Calculated properties

Compound, Symmetry, System, Method, Remark, Result
ZnCrF6, R-3, -, r²SCAN, doubtful, a 4.982 Å
palladium cobalt nickel silicide (PdCoNi2Si8), "R-3m, no. 166", at 6 GPa, HSE06, -, mean density of states in a window of roughly ±0.4 eV centred on EF 0.147 states/eV per atom